DFT results

MgZnGa (P-6m2) | r²SCAN | energy of formation: -0.11 eV/atom
α-OsP<sub>4</sub> (P2<sub>1</sub>/c, #14), neutral interstitial lithium atom, P-rich limit, 30-atom supercell | TM (remark: doubtful: it includes the strain energy of another functional's geometry) | defect formation energy: 0.97 eV
magnesium gallium telluride (MgGa<sub>2</sub>Te<sub>4</sub>) (C2, #5) | HSE06 | lattice constant a: 8.778 Å | lattice constant b: 11.83 Å | lattice constant c: 6.208 Å | density: 4.912 g/cm³ | mean distance to the nearest neighbour: 2.661 Å | mean distance from Ga to its 4 nearest neighbours: 2.639 Å
strontium yttrium sulfide (SrY<sub>2</sub>S<sub>3</sub>) (P-3m1, #164) | HSE06 | density of states within about 0.2 eV of the Fermi level: 0.268 states/eV per atom
potassium sodium antimonide (KNa<sub>2</sub>Sb), (110)-oriented film, ~8 Å thick, outermost Na replaced by Li | HISS+SOC | computed smallest direct gap: 0.917 eV
HgZn<sub>2</sub>SSe<sub>2</sub> (Cm, #8), (010) surface plane, 6.0 Å thin film | WC | surface energy: 0.45 J/m2
molybdenum vanadium carbide (MoVC<sub>2</sub>) (P-3m1, #164), (10-10) surface plane, 9.9 Å thin film | HSE06 | computed band gap: 0.00 eV
beta-MoB<sub>2</sub> (R-3m, #166), gallium-on-molybdenum substitution, substituted fraction x = 1/8 | r²SCAN+SOC | density of states within about 0.4 eV of the Fermi level: 0.225 states/eV per atom